First-principles data

formula & space group & case & method & result & measured \\
\hline
monoclinic As1 Ga1 In2 P2 & Cm & - & GW (G₀W₀@r2SCAN) & calculated lowest direct band-gap energy E_dir 1.236 eV & - \\
calcium titanate-type MgAl2O4 & - & +2.4% biaxial strain in the (001) plane & HSE06 & calculated lowest direct band-gap energy E_dir 6.713 eV & - \\
tetragonal Ge1 S2 & I-42d & +1.5% uniaxial strain along [001] & LDA+SOC & calculated lowest direct band-gap energy E_dir 2.535 eV & - \\
rhombohedral Bi1 Se3 Si1 & R-3 & - & evGW@r2SCAN & calculated lowest direct band-gap energy E_dir 1.750 eV & - \\
monoclinic Na6 O7 Si2 & P2/c & +2% biaxial strain in the (001) plane & evGW0@PBEsol & calculated lowest direct band-gap energy E_dir 6.461 eV & - \\
cubic Li1 Rh1 Sn1 Zr1 & F-43m & - & HSE06 & calculated lowest direct band-gap energy E_dir 2.388 eV & - \\
monoclinic Cd1 Pb5 Se6 & C2/m & - & HSE06 & calculated lowest direct band-gap energy E_dir 1.258 eV & - \\
orthorhombic Nb1 O7 Sb3 & C222_1 & - & HSE06 & calculated lowest direct band-gap energy E_dir 2.173 eV; direction-averaged hole mass mh (harmonic mean) 0.894 m_e & - \\
CsSrCO3F & P-6m2 & - & LDA & calculated lowest direct band-gap energy E_dir 4.184 eV & - \\
15R-ZnS & R3m & - & HISS & calculated lowest direct band-gap energy E_dir 3.950 eV & ZnS (sphalerite, F-43m): band gap = 3.54 eV (298 K) \\
CaLa2O4 & Fd-3m & - & HSE06 & calculated lowest direct band-gap energy E_dir 5.394 eV & - \\
triclinic K2 S1 Sb2 Se3 & P1 & at 8 GPa & HSE06 & calculated lowest direct band-gap energy E_dir 1.293 eV; direction-averaged hole mass mh (harmonic mean) 0.463 m_e & - \\
C4H8I4Sn & P-421c & at 4.5 GPa & HSE06+D3(BJ) & calculated lowest direct band-gap energy E_dir 3.909 eV & - \\
high-temperature La2WO6 & - & -2.25% biaxial strain in the (001) plane & HSE06 & calculated lowest direct band-gap energy E_dir 4.372 eV & - \\
tetragonal As1 Cs2 Mg4 Rb2 Sb3 & I4mm & on the lattice of Cs2K2Mg4Sb3As & r2SCAN & calculated lowest direct band-gap energy E_dir 1.561 eV & - \\
cubic Li2 Si1 Zn1 & F-43m & - & rSCAN & calculated lowest direct band-gap energy E_dir 1.475 eV & - \\
monoclinic Br8 Pd4 Se1 Te3 & Cm & on the lattice of Pd4Te3SeI8 & SOGGA11-X & calculated lowest direct band-gap energy E_dir 2.827 eV & - \\
wurtzite CdS & P63mc & - & PBE0 & calculated lowest direct band-gap energy E_dir 2.844 eV & band gap = 2.42 eV (bulk) \\
orthorhombic KCNS & - & +3% uniaxial strain along [100], other dimensions held & SCAN & calculated lowest direct band-gap energy E_dir 4.555 eV & - \\
Pb2ZnGe2O7 & P-421m & - & sX-LDA & calculated lowest direct band-gap energy E_dir 3.284 eV & - \\
Cs2LiAlH6 & Fm-3m & - & DSH & calculated lowest direct band-gap energy E_dir 4.600 eV; median optical transition energy 9.058 eV & - \\
montroydite (HgO) & - & +1.5% uniaxial strain along [100] & r2SCAN+rVV10 & calculated lowest direct band-gap energy E_dir 1.683 eV & - \\
tetragonal B4 N5 Sc1 & I-4 & - & HSE06 & calculated lowest direct band-gap energy E_dir 5.223 eV; direction-averaged hole mass mh (harmonic mean) 1.522 m_e & - \\
monoclinic Pt2 S2 Se1 Te1 & P2_1/m & - & HSE06+D3(BJ) & calculated lowest direct band-gap energy E_dir 1.018 eV & - \\